Simulation summary

[r2SCAN] monoclinic Lu₂Si₄CN₆ [P2₁/c]: calculated band gap = 3.74 eV
[r2SCAN] monoclinic La₂₃GdO₃₁Cl₈F [Cm]: calculated band gap = 0.90 eV
[DD-RSH-CAM with spin-orbit coupling] Lu7GeNb7WO32 [P2]: calculated band gap = 3.11 eV
[HSE06] orthorhombic Pb₄BiMg₂Nb₃O₂₀ [Amm2]: calculated band gap = 0.00 eV
[HSE06] orthorhombic lanthanum lutetium selenide LaLuSe₃ [Pnma]: calculated band gap = 2.03 eV
[HSE06] orthorhombic ordered Sn₀.₇₅Si₀.₂₅Se [Pmc2₁]: calculated band gap = 0.98 eV
[HSE06] orthorhombic yttrium osmium oxide Y₃OsO₇ [Cmcm]: calculated band gap = 2.38 eV
[HSE06] monoclinic La₄Si₂AsO₈Cl [P2₁/m]: calculated band gap = 3.16 eV
[HSE06] hexagonal lithium cobalt nitride Li₂CoN [P6/mmm]: calculated band gap = 0.65 eV
[r2SCAN] orthorhombic sodium calcium niobium oxide NaCa₅Nb₆O₁₉ [Cmc2₁]: calculated band gap = 0.00 eV
[PBEsol] tetragonal tantalum vanadium silicide Ta₄VSi₃ [I4/mcm]: calculated band gap = 0.00 eV
[HSEsol] monoclinic KLiCu₂Si₄O₁₂ [C2/m]: calculated band gap = 2.99 eV
[r²SCANh] triclinic Mg₁₅HfBeSi₁₅As₂₄P₈ [P1]: calculated band gap = 2.12 eV
[HSE06] RbGa3Te4 [Cm]: calculated band gap = 1.36 eV
[HSE06] orthorhombic BaSrBiInSeS₄ [Cmc2₁]: calculated band gap = 2.36 eV
[HSE06] cubic sodium silver oxide Na₃AgO [Pm-3m]: calculated band gap = 0.49 eV